Calculations on AsBeEuF (No. 166) with r2SCAN meta-GGA yield a mean atomic volume of 17.7 Å³ per atom.